With HSE06, we obtain for an O vacancy near the monoclinic-HfO2(001)/amorphous-SiO2 interface (0.2 Å into the monoclinic HfO2 from interface 1, at a site bonded to 2 Hf + 1 Si) (remark: one site in one model; one charge is only metastable; the defect moves or rebonds away from this site; this method missed its lab check; includes rebonding) a vertical level above valence band of monoclinic HfO2 (charge +1 to +2) of 0.34 eV and a mass-weighted displacement ΔQ between the charge states (+2/+1) of 26.1 amu^½ Å.